With r²SCAN, we obtain for beta-dilithium sulfate (P2₁/c, no. 14) (-1.5% uniaxial strain along [010]) a theoretical band gap of 6.95 eV.
Calculations on GaRbO₂ (Fd3̄m, no. 227) (-2% biaxial strain in the (001) plane) with HSE06@PBE yield a theoretical smallest direct gap of 4.273 eV.
Calculations on HfLi₈O₆ (R3̄, no. 148) (-1% biaxial strain in the (0001) plane) with PBEsol (remark: doubtful) yield an electron effective mass of 1.53 electron masses.
Experimentally, FeTaO4 (P42/mnm) has an ordered moment of 2.96 μB (for Fe, 77 K). Calculations on iron orthotantalate (C2/m, no. 12) with PBEsol yield a largest spin moment on one atom of 3.968 μB and an energy relative to the P21/c structure of -24.75 meV/atom.